| Formula | Space group | System | Functional | Remark | Binding energy of interstitial B to the vacancy (positive if they attract, without zero-point energy) [eV] | Binding energy of interstitial B to the vacancy (positive if they attract, with zero-point energy from r2SCAN) [eV] |
|---|---|---|---|---|---|---|
| V2AlC | P63/mmc | B trapped at a vacancy of C, B next to 6 V | RPBE on rescaled r2SCAN geometries | not checked against measurements | 3.45 | 3.41 |
| Ta$_2$AlC | No. 194 | boron trapped by the tantalum vacancy, B next to 2 Al and 4 Ta, one Al atom moved from its own site to a site of Ta | PBEsol on rescaled r2SCAN geometries | not checked against measurements; the lowest interstitial has a host atom off its site, which may take a high barrier to reach; in the undisturbed crystal it would dissolve less, bind to vacancies more strongly and perhaps move faster; a site further from the vacancy may bind it more | 0.55 | 0.63 |